Task: estimate the r2SCAN + SOC result for mobile holes (h⁺) in Ba$_5$Ta$_2$O$_9$(O$_2$) (space group #15).
Answer: Seebeck coefficient at 300 K (doping 1e+18 per cm³) 660 μV/K, Seebeck coefficient at 300 K (doping 1e+19 per cm³) 462 μV/K, Seebeck coefficient at 300 K (doping 1e+20 per cm³) 263 μV/K and Seebeck coefficient at 300 K (doping 1e+21 per cm³) 73 μV/K

Q: What does r2SCAN+rVV10 and HSE06 give for C18H10Ca2CuO14 (space group P-1)?
A: The strongest infrared line is 3300 cm-1, the strongest infrared line's intensity is 3257 km/mol, the total infrared intensity is 22819 km/mol and the highest polar longitudinal frequency is 3751 cm-1.

Q: What does r2SCAN meta-GGA give for SrGaGeH (space group #156)?
A: The nearest neighbours (Ga–H) is 1.73 Å, the nearest neighbours (Sr–H) is 2.48 Å and the nearest neighbours (Ga–Ge) is 2.50 Å.

Q: What does r2SCAN+rVV10 give for AgAlGeTe$_4$ (space group #82)?
A: The calculated least direct gap with spin-orbit coupling is 1.07 eV.

Q: What does r2SCAN meta-GGA give for Mg3BeAl8O16 (space group P63mc) (at 300 K)?
A: The lattice thermal conductivity within one 100 nm grain (a) is 13 W/(m K), the lattice thermal conductivity within one 100 nm grain (b) is 13 W/(m K) and the lattice thermal conductivity within one 100 nm grain (c) is 9.8 W/(m K).

Task: estimate the r2SCAN meta-GGA result for Rb$_2$Sr$_2$(CO$_3$)$_3$ (space group #199).
Answer: electron Frohlich coupling 4.45, electron polaron binding 179 meV, electron polaron mass 2.0 m_e, hole Frohlich coupling 15.7 and mean longitudinal polar phonon 38 meV

Task: estimate the r2SCAN+U result for LiFeGe$_2$O$_6$ (space group #15) (at 600 K).
Answer: median free path (heat carriers) 13 nm, median speed (heat carriers) 3.3 km/s and median lifetime (heat carriers) 3.5 ps

Q: What does r2SCAN meta-GGA give for YSiF$_7$ (space group #4)?
A: The largest shear thickness coupling k2 is 3.6 %, the largest clamped film e31f is 0.32 C/m² and the largest harvesting figure is 1.8 GPa.